ScTi4N4 (P2/c) by r2SCAN meta-GGA => volume 10.9 Å³/atom
Ge₆Si₆₅Sb₄ (R3) by HSE06 hybrid DFT => volume 20.9 Å³/atom
Ca₃Ga₂N₄ (I4₁/acd) by r2SCAN meta-GGA => volume 13.8 Å³/atom
PbSi₃₁ (I4̄3m) by r2SCAN meta-GGA => volume 20.6 Å³/atom
Li₄HfZrO₆ (C2) by HSE06 hybrid DFT => volume 10.1 Å³/atom
Zr₃₀In₄BCBi₁₈ (P31m), NSP calculation by r2SCAN meta-GGA => volume 22.6 Å³/atom
HgSc2SnS6 (I41/amd) by r2SCAN+rVV10 => volume 23.1 Å³/atom
Sr₅Ti₄O₁₁(O₂)₂ (C2/m) by r2SCAN+U => volume 12.4 Å³/atom
Ni₃InAs (P6̄m2) by r2SCAN meta-GGA => volume 14.1 Å³/atom
Ba₈Pd₈O₂₃ (P1̄) by r2SCAN meta-GGA => volume 15.4 Å³/atom
LiMg₅Ti₁₂O₃₀ (Amm2) by r2SCAN meta-GGA => volume 11.3 Å³/atom
AlZr₃Si₂Se₃ (P4̄m2) by r2SCAN meta-GGA => volume 19.0 Å³/atom
ThMn₂Pt₃Sb₃ (Imm2) by r2SCAN meta-GGA => volume 22.6 Å³/atom
NaSrAlH₂F₄ (P3) by r2SCAN+rVV10 => volume 12.2 Å³/atom
SrN (C2/m) by r2SCAN+rVV10 => volume 21.0 Å³/atom
Hf₁₂Os₉Ag₅ (Cmmm) by r2SCAN meta-GGA => volume 17.5 Å³/atom
Mg₂ZnSeS₂ (Cmc2₁) by HSE06 hybrid DFT => volume 22.9 Å³/atom
LiIrPd3CdZn2 (Cmme) by r2SCAN meta-GGA => volume 14.3 Å³/atom
C14 YRu₂ by r2SCAN meta-GGA => volume 17.6 Å³/atom
BaRhPd7Bi24 (R3) by r2SCAN+rVV10 => volume 29.0 Å³/atom
Ca₂GaAlO₅ (Ima2) by r2SCAN meta-GGA => volume 11.5 Å³/atom
olivine LiFeAsO₄ (Pnma) by r2SCAN+U => volume 11.2 Å³/atom
YO (R-3m) by r2SCAN meta-GGA => volume 18.1 Å³/atom
LuTe₂ (C2/m) by r2SCAN meta-GGA => volume 33.9 Å³/atom